Within DFT-PBEsol, Al2ThLa9N5 (P4/mmm) is found to have a surface energy of the lowest termination of the easiest face of 0.73 J/m².